DFT results

HSE06 hybrid DFT predicts that a Ge-on-Si substitution adjacent to an interstitial Li atom in α-quartz silica (charge 0, spin 1/2, about C1 symmetry, nucleus: O with 1 Si at 1.61 Å, 1 Li at 1.83 Å and 1 Ge at 2.01 Å, 2.01 Å from the atom with the most spin) (remark: this charge is never the stable one) has a p-orbital spin population in the atom's PAW sphere of 0.151 electrons.

HSE06 hybrid DFT gives a Ru-on-Zr substitution in baddeleyite (zirconium dioxide) (charge 0, spin 1, about C1 symmetry, nucleus: O with 1 Ru at 2.06 Å and 3 Zr at 2.18 to 2.31 Å, 2.06 Å from the atom with the most spin) a p-orbital spin population in the atom's PAW sphere of 0.046 electrons.